Simulation summary

Within HSE06, PN₂H (phospham) (P2₁2₁2₁) is found to have a calculated lowest direct bandgap of 6.21 eV.
Within r2SCAN, MgBaB₂O₅ (C2) is found to have an E_form of -2.9 eV per atom.